Calculated properties

KNiO6I in P312, +1.2% uniaxial strain along [0001]; WC; calculated band-gap energy 1.34 eV
Sc₃RuIr₂Al₃ in P-62m, No. 189; PBEsol; ΔEf -0.79 eV/atom
Al₄SiO₈ in C2/m, No. 12, (001)-plane biaxial strain: -3.6%; PBEsol; calculated minimum direct band gap 5.154 eV [experiment: unstrained Al4SiO8 (mullite, Pbam): band gap = 7.7 eV (single crystal, electron energy loss)]
MgGa₂GeN₄ in Pmm2, No. 25; r²SCAN; Debye temperature from elastic wave velocities 626.5 K
Hf₆CoTe₂ in P-62m, No. 189; WC; DOS within ~0.2 eV of EF 0.558 states/eV per atom
SnC₆Si in Amm2, No. 38; PBEsol; ΔEf 0.75 eV/atom
Ru₂VO₆ in P4₂/mnm, No. 136; HSE06; cell volume per atom 10.0 Å^3/atom
CsCaBiBr₆ in P-31c, No. 163; PBEsol; reciprocal of the direction-averaged inverse hole effective mass 7.934 m_e; ΔE vs. P312 order -0.062 meV per atom
ZrTaHf6 in Amm2; r²SCAN; bulk modulus K 112 GPa
Ca₂LaNbO₆ in C2/m, No. 12; MACE-MPA-0 (machine-learned potential); ΔEf -3.14 eV/atom
Sr₂Pd₄Si₃ in I-4m2, No. 119; PBEsol+DMFT; highest long-lived on-site d-electron moment in the paramagnetic (PM) phase 0.017 μB; max. instantaneous d moment 0.642 μB; QP mass enhancement 1.003
GaInO₃ in P2/m, No. 10; r²SCAN; ΔEf -1.69 eV/atom